Calculated properties

Within PBEsol ΔSCF on r2SCAN+rVV10 geometries, a surface Ga atom (bonded to 4 O, and to Cl of the adsorbate; 1.0 Å below the adsorbate-free surface's top heavy atom) beside the adsorbed product of the step O-H* + HfCl4 → O-HfCl3* + HCl on amorphous InGaZnO₄ with 6.9 OH groups/nm² (areal coverage of 0.86 per square nanometer) (remark: its lab check passed, but had no case like this; one small patch, and a learned potential made the glass; the surface is metastable, as it has a lower form; its calibration, in a metal, may not carry over; the product may have lower forms) is found to have a core-level Ga 2p3/2 binding energy (from the vacuum level of the adsorbate-free surface, calibrated to one measured line) of 1122.32 eV.